Calculated properties

| compound | symmetry | system | functional | remark | result |
|---|---|---|---|---|---|
| Sr2CuO3 | Immm | -2% uniaxial strain along [001] | PBEsol+DMFT | - | max. d-shell μ<sub>inst</sub> 0.754 μ_B |
| RhTaO4 | I41md | - | PBEsol+DMFT | doubtful: differences from other cells or methods may come from unequal k-meshes, smearings or other settings | max. d-shell μ<sub>inst</sub> 1.050 μ_B |
| TiMoSSe3 | P3m1 | -0.8% biaxial strain in the (0001) plane | PBEsol+DMFT | doubtful: differences from other cells or methods may come from unequal k-meshes, smearings or other settings | max. d-shell μ<sub>inst</sub> 1.481 μ_B; quasiparticle mass enhancement 1/Z 1.075 |
| orthorhombic platinum copper sulfide PtCuS<sub>2</sub> | No. 53 | - | PBEsol+DMFT | doubtful: differences from other cells or methods may come from unequal k-meshes, smearings or other settings | max. d-shell μ<sub>inst</sub> 0.477 μ_B; quasiparticle mass enhancement 1/Z 1.017 |